DFT results

With vdW-DF2, we obtain for the (11-20) surface plane of La2PtSe (P6_3/mmc) (d_slab = 6.2 Å) (remark: doubtful: it includes the strain energy of another functional's geometry) a surface energy per unit area of 0.8 J/m2.
Calculations on molybdenum on the ruthenium site (Mo_Ru) in SrRuIrSi2 (I-4m2) (site fraction 1/5) with r²SCAN+SOC yield a density of states N(E) averaged over approximately EF ± 0.4 eV of 0.415 states/eV per atom.
Calculations on a (110)-oriented film of PtAu3 (parent-cubic {100} orientation, with a thickness of about 8 Å) with LDA yield a density of states N(E) averaged over approximately EF ± 0.2 eV of 0.419 states/eV per atom.
Calculations on Pd2AgSn (Fm-3m) with HSE yield a bulk elastic modulus of 139 GPa.
With GGA-PBEsol, we obtain for ScHf4N5 (C2/m) a density of states N(E) averaged over approximately EF ± 0.4 eV of 0.262 states/eV per atom.
With PET-OMAD-S (machine-learned potential), we obtain for bismuth on the magnesium site (Bi_Mg) in ordered Mg0.75Hg0.25S (P-43m) (site fraction 1/12) an energy of substitution of 3.3 eV.
Calculations on CaIn5O8 (F-43m) with GGA-PBEsol yield a density of states N(E) averaged over approximately EF ± 0.4 eV of 0.100 states/eV per atom.
With PET-OMat-S (machine-learned potential), we obtain for Mg4VN4 (P-43m) an E_f of -0.4 eV per atom.